Simulation summary

| Crystal | System | Functional | Remark | Result |
|---|---|---|---|---|
| SiOCN (amorphous, 11 at% H, model formula Si40O40N18C10H14) | reaction Si-C + NH3 → Si-NH2 + H-C of one molecule with one Si-C bond, at one 1.98 Å bond picked for a low transition state and for a low product, with the attacked Si bonded to 2 O, 1 N and 1 C, and the leaving C to 2 H and 2 Si at angles of 97°, 109° and 140° to the bond | r2SCAN+rVV10 | barely checked against measurements; the glass is a bond-switching model; probably about 0.2 eV too low, to judge by coupled cluster on molecules | transition-state energy (relative to the free gas and the empty glass) 0.21 eV |
| bare Cu(111) slab | reaction [C2H5S]* + Ru(tmm)(CO)3 → [C2H5S]Ru(tmm)(CO)2* + CO (Ru(tmm)(CO)3 = tricarbonyl(trimethylenemethane)ruthenium) at a full inhibitor layer of ethanethiol (bound by EtSH → C2H5S* + ½ H2; 6.1 per nm²), less one molecule per cell,, 1.48 nm² surface unit cell | optB88-vdW//r2SCAN+rVV10 | not checked against measurements; from a constrained structure, not a true saddle | transition-state energy (relative to the separated reactants) 1.36 eV; activation barrier (from the adsorbed state) 2.05 eV |
| amorphous Ta2O5 surface with an OH density of 4.7 nm⁻² | reaction O-H* + MoCl5 → O-MoCl4* + HCl at a full inhibitor layer of acetylacetone (enol) (bound by Hacac + OH* → C5H7O2* + H2O; 3.1 per nm²), less one molecule per cell,, 1.27 nm² surface unit cell | HSE06-D3(BJ)//r2SCAN+rVV10 | not checked against measurements; one patch of a glass that a learned potential made; the slab has a lower form | transition-state energy (relative to the separated reactants) -0.91 eV; activation barrier (from the adsorbed state) 0.65 eV; shift of the transition-state energy by the inhibitor (inhibited less uninhibited surface, each at its best site) 1.54 eV; reaction energy (from the separated reactants to the adsorbed products) -2.02 eV; reaction energy (from the separated reactants to the separated products) -1.65 eV |
| amorphous Si3N4 film surface with NH2 and NH site densities of 4.3 and 4.3 nm⁻², respectively | reaction N-H* + HfCl4 → N-HfCl3* + HCl at a full inhibitor layer of benzoic acid (bound by PhCOOH + NH2* → C7H5O2* + NH3; 4.3 per nm²), 1.16 nm² surface unit cell | ωB97M-V//r2SCAN+rVV10 | not checked against measurements; from a constrained structure, not a true saddle; its edge-sharing tetrahedra may be unusually reactive; one patch of a glass that a learned potential made; the slab has a lower form | transition-state energy (relative to the separated reactants) 2.54 eV; activation barrier (from the adsorbed state) 3.03 eV; shift of the transition-state energy by the inhibitor (inhibited less uninhibited surface, each at its best site) 3.87 eV |
| porous organosilicate glass (SiCOH) with two methyl groups to three Si (modelled as Si27C18O45H54) | reaction Si-O + HBr → Si-Br + H-O of one molecule with one Si-O bond, at one 1.62 Å bond picked as typical, with the attacked Si bonded to 4 O, and the leaving O to 2 Si at an angle of 141° to the bond | r2SCAN+rVV10 | barely checked against measurements; the glass is a bond-switching model; probably about 0.2 eV too low, to judge by coupled cluster on molecules | transition-state energy (relative to the free gas and the empty glass) 1.18 eV; activation barrier (from the molecule's lowest state beside the bond) 1.52 eV |
| hydroxylated monoclinic ZrO2(-111), with 4.5 bridging OH per nm² | reaction O-Zr(C5H5)(NMe2)2* + O3 → O-Zr(NMe2)2(C5H5O3)* (oxidant's insertion; following O-H* + ZrCp(NMe2)3 → O-Zr(C5H5)(NMe2)2* + HNMe2; the grafted Zr is bonded to two O of the surface), 1.33 nm² cell | r2SCAN+rVV10 | not checked against measurements; a higher saddle may lie on the way; one determinant describes ozone poorly | transition-state energy (relative to the separated reactants) -0.03 eV; reverse barrier 1.13 eV |
| amorphous Al2O3 with 7.2 OH per nm², carrying the product of O-H* + Mo(NMe2)4 → O-Mo(NMe2)3* + HNMe2 | reaction Mo(NMe2)3* + H2 → MoH(NMe2)2* + HNMe2, 1.11 nm² cell | ωB97M-V//r2SCAN+rVV10 | not checked against measurements; a spin crossing wasn't calculated; a structure isn't fully relaxed; one patch of a glass that a learned potential made; the path was followed in a higher electronic state; the precursor's own reaction is doubtful; the slab has a lower form | transition-state energy (relative to the separated reactants) 0.88 eV; largest barrier from a minimum on the path itself 0.54 eV |
| OH-terminated SiO2(101) (α-cristobalite, single silanols, 4.9 OH nm⁻²) | etch step (*O)SnF3 + HF(g) + H2O(g) → *OH + H2O(g) + SnF4(g) (HF breaking the last Sn-O back bond, with H2O as the proton's relay; once the site has reacted with 2 HF; Sn in place of the reacting Si atom; the site also has a dative bond to *OH), 1.63 nm² supercell | r2SCAN+rVV10 | this method missed its lab check on barriers; a barrierless path may exist; a higher saddle may lie on the way; the saddle covers only a later part of the step | transition-state energy (relative to the separated reactants) -0.72 eV |
| organosilicate glass (SiCOH) with one methyl group to three Si (modelled as Si30C10O55H30) | reaction Si-CH3 + H2 → Si-H + CH4 of one molecule with one Si-CH3 bond, at one 1.83 Å bond picked as typical, with the attacked Si bonded to 3 O and 1 C, and the leaving C to 3 H and 1 Si at angles of 110°, 111° and 112° to the bond | r2SCAN on r2SCAN+rVV10 geometries | barely checked against measurements; the glass is a bond-switching model; other bonds change too; probably about 0.2 eV too low, to judge by coupled cluster on molecules | transition-state energy (relative to the free gas and the empty glass) 3.01 eV; activation barrier (from the molecule's lowest state beside the bond) 2.94 eV |
| bare Ru(0001) slab | reaction RuCpEt(CO)2 → Ru(C5H5)Et(CO)* + CO* (RuCpEt(CO)2 = dicarbonyl(cyclopentadienyl)(ethyl)ruthenium) at a full inhibitor layer of bis(dimethylamino)dimethylsilane (bound by SiMe2(NMe2)2 → SiC6H17N2* + ½ H2; 1.9 per nm²), 1.57 nm² surface unit cell | r2SCAN+rVV10 | not checked against measurements; an unconfirmed saddle; the inhibitors move aside, over an unknown barrier | transition-state energy (relative to the separated reactants) 0.53 eV; activation barrier (from the adsorbed state) 1.18 eV; shift of the transition-state energy by the inhibitor (inhibited less uninhibited surface, each at its best site) 3.69 eV |
| Cu2O(100) with 5.6 bridging OH per nm² (a model of copper's native oxide) | reaction O-H* + MoCl5 → O-MoCl4* + HCl at a full inhibitor layer of acetylacetone (enol) (bound by Hacac + OH* → C5H7O2* + H2O; 2.8 per nm²), less one molecule per cell,, 1.43 nm² cell | HSE06-D3(BJ)//r2SCAN+rVV10 | not checked against measurements; an unconfirmed saddle; its electronic state is in doubt | transition-state energy (relative to the separated reactants) -1.26 eV; activation barrier (from the adsorbed state) 1.17 eV; shift of the transition-state energy by the inhibitor (inhibited less uninhibited surface, each at its best site) 0.74 eV |
| bare W(110) slab | reaction Hf(NMe2)4 → C8H23HfN4* + H* (by C-H scission; Hf(NMe2)4 = tetrakis(dimethylamido)hafnium) at a full inhibitor layer of 1,2-ethanedithiol (bound by ethanedithiol → C2H4* + 2 S* + H2; 2.0 per nm²), 1.48 nm² surface unit cell | r2SCAN+rVV10 | not checked against measurements; the inhibitors move aside, over an unknown barrier | transition-state energy (relative to the separated reactants) -0.70 eV; activation barrier (from the adsorbed state) 0.39 eV; shift of the transition-state energy by the inhibitor (inhibited less uninhibited surface, each at its best site) 2.92 eV; reaction energy (from the separated reactants to the adsorbed products) -1.31 eV |
| bare TiN(100) | reaction [C5H4N]* + RuCp2 → C5H5* + [C5H4N]Ru(C5H5)* (RuCp2 = bis(cyclopentadienyl)ruthenium) at a full inhibitor layer of pyridine (bound by pyridine → C5H4N* + ½ H2; 4.5 per nm²), 1.78 nm² cell | r2SCAN+rVV10 | not checked against measurements; from a constrained structure, not a true saddle | transition-state energy (relative to the separated reactants) 5.60 eV; activation barrier (from the adsorbed state) 6.23 eV |
| vitreous Na2Si2O5 | reaction Si-O + H2O → Si-OH + H-O of one molecule with one Si-O bond, mean of representative bonds, n = 3 | PBE0-D3(BJ) on r2SCAN+rVV10 geometries | barely checked against measurements; a learned potential made the glass; probably about 0.2 eV too low, to judge by coupled cluster on molecules; the search is unsure in glasses with a metal; at some sites the attacked bond doesn't fully break; at some sites it includes a lasting rearrangement of the glass; at some sites a higher saddle may lie on the way | transition-state energy (relative to the free gas and the empty glass) 1.16 eV |
| bare Mo(110) | reaction SiH3(NiPr2) → SiH2(NiPr2)* + H* (SiH3(NiPr2) = (diisopropylamino)silane) at a full inhibitor layer of aniline (bound by aniline → C6H6N* + ½ H2; 2.6 per nm²), less one molecule per cell,, 1.54 nm² cell | rev-vdW-DF2//r2SCAN+rVV10 | not checked against measurements; from a constrained structure, not a true saddle; the true top may be higher | transition-state energy (relative to the separated reactants) -2.97 eV; activation barrier (from the adsorbed state) 0.18 eV |
| bare cubic TaN(100), distorted | reaction HfI4 → HfI3* + I*, 1.54 nm² surface unit cell | r2SCAN+rVV10 | this method missed its lab check on barriers; a structure isn't fully relaxed; its electronic state is in doubt; the ideal slab's distortion is peculiar to this cell | transition-state energy (relative to the separated reactants) -3.85 eV |